Calculated properties

When BaSr2O2(O2) (I4/mmm) is calculated with G0W0 from r2SCAN (remark: or more), the G₀W₀ quasiparticle hole mass in the direction of largest mass is 50 m₀.

We ran G0W0 from r2SCAN on tetragonal Pb1 S3 Se1 Sr3 (#129) (remark: or more) and found that its G₀W₀ quasiparticle hole mass in the direction of largest mass is 50 m₀.